Calculated properties

Q: What does PBE+U give for Cu2NiInF7 (space group Imma, No. 74)?
A: The net magnetic moment μ is 0.00 μB/atom.

Q: What does PBE give for Ag2PdSn (space group Pm, No. 6) (-1% biaxial strain in the (100) plane)?
A: The electronic DOS in a window of about ±0.2 eV centered on the Fermi energy is 0.363 states/eV per atom, the energy relative to the unstrained structure is 1.385 meV/atom and the mean in-plane stress σ_∥ (positive = tensile) is -1.143 GPa.